cubic SrTe(100) covered by hexagonal NbN(10-10); r²SCAN+rVV10 with HSE06 band edges (remark: this method failed a lab check: a barrier's change between two metals on one substrate); electron barrier: 1.91 eV; hole barrier: 0.284 eV
hexagonal ZnO(11-20) on top of orthorhombic CsS(011); r²SCAN+rVV10 with HSE06 band edges; valence offset (film less substrate): -1.61 eV; conduction offset (film less substrate): -1.79 eV
CdSe(10-10) with a TiN overlayer; r²SCAN with HSE06 band edges (remark: this method failed a lab check: a barrier's change between two contacts on one III–V crystal; this method failed a lab check: a barrier's change between two nitrides or other such compounds on Si or Ge); electron barrier: -0.112 eV; hole barrier: 1.53 eV
Tl3W4O12 (#229); r²SCAN; net magnetic moment: 0.00 μB per atom
cubic LiBr(100) deposited on tetragonal Zn3P2(100), fit 2; r²SCAN+rVV10; work of separation: 0.484 J/m²; shortest distance across: 2.58 Å; interface dipole: -1.16 eV
cubic BaZrO3(100) covered by orthorhombic Cu3Sn(001); r²SCAN+rVV10 with HSE06 band edges (remark: this method failed a lab check: a barrier's change between two metals on one substrate); electron barrier: 1.28 eV; hole barrier: 3.40 eV
hexagonal Zr(10-10) deposited on aragonite-type LaBO3(101); r²SCAN+rVV10 (remark: this method failed a lab check: work of separation); work of separation: 1.59 J/m²
Ir(001)–CaTiO3(100) (orthorhombic perovskite structure) interface; r²SCAN+rVV10; spacing: 1.96 Å
cubic LiBr(100) deposited on rhombohedral NaYS2(10-14); r²SCAN+rVV10; work of separation: 0.773 J/m²; shortest distance across: 2.52 Å; interface dipole: 0.315 eV
La2TeI2 bilayer; r²SCAN+rVV10 (remark: this method failed a lab check: normal stiffness); normal stiffness: 28.5 GPa/nm
Fm-3m CdF2(111) on P3121 AlPO4(0001); r²SCAN+rVV10; shortest distance across: 1.70 Å
cubic NaBr(100) on top of rhombohedral KDyS2(10-14); r²SCAN+rVV10 with HSE06 band edges (remark: 4f levels left out); valence offset (film less substrate): -1.51 eV; conduction offset (film less substrate): 0.661 eV
L12 Ni3Si; r²SCAN; bulk modulus: 241 GPa
cubic LiBr(100) deposited on rhombohedral NaInS2(10-14); r²SCAN+rVV10; work of separation: 0.606 J/m²; shortest distance across: 2.53 Å; interface dipole: 0.336 eV
hexagonal GaN(11-20) covered by fcc Pt(110), fit 2; r²SCAN+rVV10 with HSE06 band edges (remark: this method failed a lab check: a barrier's change between two metals on one substrate); electron barrier: 1.46 eV; hole barrier: 1.74 eV [measured: Pt on GaN: Schottky barrier for electrons 1.1 eV (n-type, approximate), Schottky barrier for holes 1.4 eV (chemically cleaned, air-exposed surface, SXPS)]
Ni3InSn (#166), (01-12) facet, no spin; r²SCAN; surface energy: 1.30 J/m²